Calculations on In-site As (site 2 of 2) in In2GaAlN4 [I-4] (on 1 of 8 sublattice sites) with DFT-PBEsol yield a substitutional energy of 2.40 eV. With DFT-PBE, we obtain for TaCo3Al2 [Pmma] a mass density of 8.906 g/cc, a mean NN distance of 2.544 Å, an a-axis length of 5.861 Å, a lattice parameter b of 2.982 Å, a unit-cell edge length c of 8.785 Å and a mean Ta–neighbor distance (8 nearest neighbors) of 2.559 Å.